DFT results

[r2SCAN meta-GGA] In2AlN3 in #156, neutral indium vacancy (V_{In}) (site 3 of 4), supercell size: 36 atoms, reference: pure elements: defect formation energy = 6.2 eV
[r2SCAN meta-GGA] Ag6Cu5Al in #38, neutral silver vacancy (V_{Ag}) (next to 6 Ag and 6 Cu), supercell size: 36 atoms, reference: pure elements: defect formation energy = 0.9 eV
[MACE-MPA-0 (machine-learned potential)] TiFePd4 in #65, neutral titanium vacancy (V_{Ti}), supercell size: 36 atoms, reference: pure elements: defect formation energy = 2.9 eV
[GGA-PBEsol] Ba5InAl5 in #187, neutral hydrogen interstitial defect (H_{i}), supercell size: 33 atoms, reference: pure elements: defect formation energy = -0.5 eV
[r2SCAN meta-GGA] Ta3CrAl2C2 in #156, neutral chromium vacancy (V_{Cr}), supercell size: 32 atoms, reference: pure elements: defect formation energy = 1.7 eV
[GGA-PBEsol] Li2SnGeS4 in #8, neutral tin self-interstitial (Sn_{i}), supercell size: 32 atoms, reference: pure elements: defect formation energy = 1.9 eV
[PET-OMat-S+D3(BJ) (machine-learned potential)] Lu2Te3 (lutetium(III) telluride) in #70, neutral lutetium vacancy (V_{Lu}) (site 2 of 2), 40-site supercell, μ_Te at the Te-rich limit: defect formation energy = 1.8 eV
[GGA-PBEsol] SnSi3 in #115, neutral tin self-interstitial (Sn_{i}), 32-site supercell, μ_Si at the Si-rich limit: defect formation energy = 2.6 eV
[PET-MAD-S 1.6 (machine-learned potential)] Hf2TiTe6, neutral tellurium vacancy (V_{Te}) (next to 3 Hf) in a sheet, supercell size: 27 atoms, reference: pure elements: defect formation energy = 2.3 eV
[r2SCAN+D4] Ga3AlP3Sb in #25, neutral antisite aluminum on the antimony sublattice (Al_{Sb}), supercell size: 32 atoms, reference: pure elements (remark: doubtful): defect formation energy = 1.3 eV
[MACE-MPA-0 (machine-learned potential)] YRh2Pt in C2/m, neutral Pt vacancy (site 2 of 2), 36-atom cell, from the pure elements: defect formation energy = 1.7 eV
[DFT-LDA] Pb5SSe3Te in #107, neutral hydrogen interstitial defect (H_{i}), supercell size: 30 atoms, reference: pure elements: defect formation energy = 1.5 eV